DFT results

1. (110) surface of silicon with every outermost atom terminated by a single hydrogen atom, etch step (*Si)(*SiH)2SiH + HF(g) → (*SiH)2SiHF + *SiH (HF breaking the Si-Si back bond), lateral cell size: 1.25 nm²: r2SCAN+rVV10 (remark: not checked against measurements) adsorption energy before reaction (negative if bound) -0.14 eV, reaction energy (from the separated reactants to the product) -0.65 eV
2. clean Ge(001)-(2×1) under +1.5% biaxial strain, reaction AsH3(g) → AsH2* + H* (dissociative adsorption) at the two atoms of one dimer (bare Ge and bare Ge), 2.64 nm² simulation cell: HSE06-D3(BJ)//r2SCAN+rVV10 (remark: not checked against measurements) adsorption energy before reaction (negative if bound) -0.95 eV, reaction energy (from the separated reactants to the product) -1.84 eV
3. otherwise H-covered 4H-SiC(000-1), reaction CH3Cl(g) → CH3* + Cl* (dissociative adsorption) at two neighbouring top atoms (bare C and bare C), 0.98 nm² cell: rev-vdW-DF2//r2SCAN+rVV10 (remark: not checked against measurements) adsorption energy before reaction (negative if bound) -0.29 eV, reaction energy (from the separated reactants to the product) -3.66 eV
4. SiO2(101) surface (α-cristobalite) bearing 4.9 OH/nm² as single silanols, reaction O-H* + SiMe3(NEt2) → O-SiMe3* + HNEt2 (first ligand exchange), 1.63 nm² simulation cell: ωB97M-V//r2SCAN+rVV10 (remark: not checked against measurements) adsorption energy before reaction (negative if bound) -0.99 eV, reaction energy (from the separated reactants to the separated products) -1.05 eV, reaction energy (from the separated reactants to the adsorbed products, before desorption) -1.48 eV, desorption energy of the gaseous product 0.43 eV
5. NH2/NH-terminated β-Si3N4(0001) (6.0 and 6.0 nm⁻², respectively), etch step (*N)2SiF2 + H(g) → (*N)SiHF2 + *N• (H• breaking the Si-N back bond, from the Si side; once the site has reacted with 1 HF; the site also has a dative bond to *NH2), in-plane supercell area: 1.50 nm2: RPBE//r2SCAN+rVV10 (remark: not checked against measurements) adsorption energy before reaction (negative if bound) 0.10 eV, reaction energy (from the separated reactants to the product) 0.14 eV
6. hydroxylated anatase TiO2(001) surface with a terminal OH density of 4.7 nm⁻², reaction OH* + CF3COOH → O2CCF3* + H2O (surface group's replacement), 1.28 nm² simulation cell: RPBE//r2SCAN+rVV10 (remark: not checked against measurements) adsorption energy before reaction (negative if bound) -0.21 eV, reaction energy (from the separated reactants to the separated products) 0.54 eV, reaction energy (from the separated reactants to the separated products, at the best site found) 0.29 eV, reaction energy (from the separated reactants to the adsorbed products, before desorption) 0.47 eV, desorption energy of the gaseous product 0.06 eV
7. hydroxylated monoclinic HfO2 (001) slab, 7.6 bridging OH per nm², etch step *Hf + *OH + HCl(g) → *Hf-Cl + H2O(g) (HCl turning OH into H2O), in-plane supercell area: 1.06 nm2: ωB97M-V//r2SCAN+rVV10 (remark: not checked against measurements) adsorption energy before reaction (negative if bound) -0.31 eV, reaction energy (from the separated reactants to the separated products) 0.08 eV
8. β-ZrF4(100), ligand transfer F* + SiCl(CH3)3 → Cl* + SiF(CH3)3, which hands Cl to a top Zr atom (originally bonded to 6 F), 1.54 nm² cell: rev-vdW-DF2//r2SCAN+rVV10 (remark: not checked against measurements) adsorption energy before reaction (negative if bound) -0.82 eV, reaction energy (from the separated reactants to the separated products) -0.08 eV, reaction energy (from the separated reactants to the adsorbed products, before desorption) -0.73 eV, desorption energy of the gaseous product 0.65 eV
9. (001) SnF4, ligand transfer F* + BCl3 → Cl* + BFCl2, which hands Cl to a top Sn atom (originally bonded to 6 F), in-plane supercell area: 1.65 nm2: ωB97M-V//r2SCAN+rVV10 (remark: not checked against measurements) adsorption energy before reaction (negative if bound) -0.30 eV, reaction energy (from the separated reactants to the separated products) -0.98 eV, reaction energy (from the separated reactants to the adsorbed products, before desorption) -1.30 eV, desorption energy of the gaseous product 0.32 eV
10. H-terminated Si0.5Ge0.5(100)-(2×1) surface with one H per dimer atom, etch step (*Ge)2SiF2 + HF(g) → (*Ge)SiF3 + *GeH (HF breaking the Si-Ge back bond; once the site has reacted with 1 HF), site with one Si atom initially bonded to two F (1.60, 1.60 Å) and two Ge (2.37, 2.37 Å), 1.22 nm² surface cell: ωB97M-V//r2SCAN+rVV10 (remark: not checked against measurements; one random arrangement of the alloy) adsorption energy before reaction (negative if bound) -0.28 eV, reaction energy (from the separated reactants to the product) -1.15 eV
11. (110) CuCl, ligand transfer Cl* + Hacac → acac* + HCl, which hands acac to a top Cu atom (originally bonded to 3 Cl), in-plane supercell area: 1.60 nm2: ωB97M-V//r2SCAN+rVV10 (remark: not checked against measurements; the whole slab distorted, so it may not be the real surface) adsorption energy before reaction (negative if bound) -0.93 eV, reaction energy (from the separated reactants to the adsorbed products, before desorption) 1.18 eV, reaction energy (from the separated reactants to the separated products, in the surface's lowest form found) 0.73 eV
12. bare GaN(10-10) with an in-plane strain of −3.0%, reaction NH3(g) → NH2* + H* (dissociative adsorption; NH2 goes to the Ga atom and H to the N atom) at two bonded surface atoms (bare Ga and bare N), 1.24 nm² simulation cell: rev-vdW-DF2//r2SCAN+rVV10 (remark: not checked against measurements) adsorption energy before reaction (negative if bound) -1.60 eV, reaction energy (from the separated reactants to the product) -2.33 eV